Computed values

transition-state theory on optB88-vdW//r2SCAN+rVV10 (no better than guessing on published processes) gives the initial uptake of tetraisopropoxohafnium after the inhibitor acetylacetone (enol) (100 Pa; a layer with a one-molecule gap in each cell wherever it stays) on clean W(110) compared with amorphous SiO₂ with an OH density of 4.1 nm⁻² (precursor pressure of 10 Pa) (remark: r2SCAN+rVV10 missed its lab check on sticking probabilities; first steps on ideal surfaces, not a film's selectivity; one patch of a glass that a learned potential made; the limits are for a further step that takes 1 s or no time; the slab has a lower form; this approach missed its lab check on selectivity; uptake on W(110) is rough) a lower bound on log10 of the ratio of uptake rates, W(110) to SiO₂, at 150 °C of -5.0, a lower bound on log10 of the ratio of uptake rates, W(110) to SiO₂, at 250 °C of -8.4, a lower bound on log10 of the ratio of uptake rates, W(110) to SiO₂, at 350 °C of -10.7, an upper limit of the log10 uptake-rate ratio W(110)/SiO₂ at 150 °C of 0.0, an upper limit of the log10 uptake-rate ratio W(110)/SiO₂ at 250 °C of 0.0 and an upper limit of the log10 uptake-rate ratio W(110)/SiO₂ at 350 °C of -0.1.